Simulation summary

[r²SCAN on r²SCAN+rVV10 geometries] freestanding (010)-oriented ZrO2 thin film 5 cation layers thick, cut from the ferroelectric orthorhombic Pca2_1 phase, c as the polar axis, unpassivated (remark: not checked against measurements; it may have no barrier to the lower form; only metastable): magnitude of the vacuum-level offset between the two faces = 0.13 eV
[HSE06 on r²SCAN+rVV10 geometries] free-standing (001) slab of monoclinic (P21/c) Hf0.5Zr0.5O2 with 6 cation layers, Hf planes alternating with Zr planes, HF coverage: 2 per 27 Å² cell on each face (remark: not checked against measurements; sensitive to the arrangement of H): magnitude of the vacuum-level offset between the two faces = 0.48 eV, ionisation energy minus that of the adsorbate-free film (taken from the bulk valence band edge, mean of both sides) = 0.07 eV
[LDA on r²SCAN+rVV10 geometries] a free-standing (11-20) film of 8 cation layers cut from hexagonal (P-3m1) La2O3, indexed on a 3.9 × 3.9 × 6.1 Å cell, with 2 H2O taken up on each face per 41 Å² cell (remark: not checked against measurements; sensitive to the arrangement of H): magnitude of the vacuum-level offset between the two faces = 0.01 eV